DFT results

TiMgF6 [R-3], Sb_Ti center, 1-in-4 replacement | LDA (remark: doubtful: it includes the strain energy of another functional's geometry) | substitution energy: 7.45 eV
ScAgAs2 [P4/nmm] | PET-OMat-S (machine-learned potential) (remark: without LO-TO splitting) | top optical phonon: 201 cm⁻¹
CaRuO3 [Pnma] | HSE06 | net moment: 0.40 μB per atom
Ag8Sc(110) surface [I4/mmm], 12.2 Å thick film | r²SCAN+SOC | work function: 4.06 eV
Bi2ZnK2Cs2 [R-3m] | PBEsol | elastic Debye temperature: 105.0 K
SnPo(110) surface [F-43m], 5.1 Å thick film | PBEsol | surface energy: 0.13 J/m²
Au3Pd8, (100)-cut slab, ~8 Å slab cut parallel to the {510} planes of the cubic parent structure | PBEsol | work function: 5.13 eV
GaSnCsF6 [P1], neutral V_F center (site 4 of 6), supercell size: 27 atoms | N12 | net spin moment of the cell: 1 μB | largest spin moment on one atom: 0.234 μB
ZnPtSr2(010) surface [P21/m], 8.8 Å thick film | HSE12 | density of states within about 0.2 eV of the Fermi level: 0.306 states/eV per atom
AgPd3La2P4 [P-4m2] | LAK | density of states within about 0.4 eV of the Fermi level: 0.323 states/eV per atom
FeCo6Pd2 [C2/m] | PBEsol+DMFT | largest lasting moment of a d shell in the paramagnet: 2.554 μB | largest instantaneous moment of a d shell: 2.783 μB
HgIn4Te3 [P2/c], As_Te center (site 2 of 3), 1-in-12 replacement | r²SCAN+SOC (remark: doubtful: it includes the strain energy of another functional's geometry) | substitution energy: 0.59 eV
Na2Li2CaBi2 [R-3m], (11-20) surface, 12.3 Å film | PBEsol | calculated smallest direct gap: 0.455 eV
AlAgSe2 [P42/m], Si_Al center, 1-in-8 replacement | r²SCAN | net spin moment of the cell: 1 μB | largest spin moment on one atom: 0.232 μB
Co2P2O7(110) surface [C2/m], 15.0 Å thick film | r²SCAN+rVV10 (remark: doubtful: it includes the strain energy of another functional's geometry) | surface energy: 0.66 J/m²
Hg3Cd3MgS7 [P1], Al_Cd center (site 1 of 3), 1-in-6 replacement | r²SCAN-L | calculated widest gap near the Fermi level: 0.689 eV | calculated gap between filled and empty levels: 0.000 eV